Computed values

[GGA-PBE] tetragonal CsPbBrCl2 (P4/mmm) (remark: doubtful: the cell and its end members may not have kept one structure): ΔH_mix relative to CsPbBr3 (Pm-3m) and CsPbCl3 (Pm-3m) = 1.710 meV per atom